[r²SCAN+rVV10] α-cristobalite SiO₂(101) with 2.4 OTMS and 2.4 OH per nm², reaction O-H* + ZnEt2 → O-ZnEt* + C2H6 (first ligand exchange), simulation cell of area 1.63 nm² (remark: this method missed its lab check on barriers): forward barrier from the adsorbed state = 0.85 eV, saddle-point energy relative to the reactant asymptote = 0.08 eV, reverse barrier height measured from the adsorbed product state = 1.74 eV, overall ΔE‡ including the desorption step (greatest rise from any state to any that follows it) = 0.85 eV